With DFT (r2SCAN), we obtain for the point defect Pb<sub>Al</sub> in sodalite-type Cd<sub>4</sub>Al<sub>6</sub>O<sub>12</sub>Te (on 1 of 12 sublattice sites) a ΔE<sub>sub</sub> of 7.45 eV.
With PET-MAD-S 1.6 (machine-learned potential), we obtain for Ag substituting for W (15-fold site) in W5Si3 (space group C2/c) (1 in 20) a ΔE<sub>sub</sub> of 1.83 eV.
With DFT (r2SCAN), we obtain for the point defect Zn<sub>As</sub> in As1 Ni5 (space group C2/m) (on 1 of 6 sublattice sites) a ΔE<sub>sub</sub> of 0.05 eV.
With PET-OMat-S (machine-learned potential), we obtain for the point defect P<sub>Ti</sub> in α-PbO2-type titanium(IV) oxide (on 1 of 16 sublattice sites) a ΔE<sub>sub</sub> of 4.31 eV.